fluorinated (001) surface of monoclinic HfO2 with a bridging F coverage of 7.6 nm⁻², surface Hf atom (bonded to 4 O and 2 F, and to O of the adsorbate; 1.0 Å below the adsorbate-free surface's top heavy atom) beside intact adsorbed EtOH, areal coverage of 0.95 per square nanometer
functional: PBEsol ΔSCF on r2SCAN+rVV10 geometries
remark: its lab check passed, but had no case like this; one of several forms of this termination; the surface is metastable, as it has a lower form; less sure for a transition metal in a compound
Hf 4f7/2 BE shift from the substrate signal: 0.12 eV